Compound  System  Method  Remark  Stable defect charge at E_F − E_V = 0, with E_V that of a-ZrO₂ [e]  Defect charge state with the Fermi level at the conduction band edge of amorphous ZrO₂ [e]
V_O with added H near the a-ZrO₂/a-Al₂O₃ interface  0.6 angstroms inside the ZrO₂ (amorphous) from interface 1  r2SCAN meta-GGA  one site in one model; shallow levels aren't counted; the passivant doesn't stay bonded at the defect; a nearby site is lower; a lower state of another sort isn't counted; includes a wider rearrangement of the stack; its depth differs with its charge  3  0.00